{"compound": "AlCuIBr₃", "space_group": "P1", "method": "r2SCAN+rVV10", "volume per atom [Å³ per atom]": 29.9}
{"compound": "In₃RbBr₄", "space_group": "Cmmm", "method": "r2SCAN+rVV10", "volume per atom [Å³ per atom]": 36.5}
{"compound": "In₂LaCsBr₆", "space_group": "R3", "method": "r2SCAN+rVV10", "volume per atom [Å³ per atom]": 39.1}
{"compound": "MgCsSbS₃", "space_group": "P2₁/m", "method": "r2SCAN+rVV10", "volume per atom [Å³ per atom]": 31.0}
{"compound": "Sr2ClF3", "space_group": "P-3m1", "method": "r²SCAN", "volume per atom [Å³ per atom]": 17.5}
{"compound": "Zn₃NiSr₃", "space_group": "C2/m", "method": "r²SCAN", "volume per atom [Å³ per atom]": 26.8}
{"compound": "SnAl₃In₂Sr₅", "space_group": "P6̄m2", "method": "r²SCAN", "volume per atom [Å³ per atom]": 30.1}
{"compound": "InMnF₄", "space_group": "P1̄", "method": "r2SCAN+U", "volume per atom [Å³ per atom]": 12.7}
{"compound": "PdSrP", "space_group": "I4₁md", "method": "r²SCAN", "volume per atom [Å³ per atom]": 21.7}
{"compound": "Hf3Zr3Co4", "space_group": "Amm2", "method": "r²SCAN", "volume per atom [Å³ per atom]": 17.4}
{"compound": "Pd₃MoZr₄", "space_group": "P4/mmm", "method": "r²SCAN", "volume per atom [Å³ per atom]": 18.6}
{"compound": "UGa₂Br₈", "space_group": "C2/m", "method": "r2SCAN+rVV10", "volume per atom [Å³ per atom]": 33.8}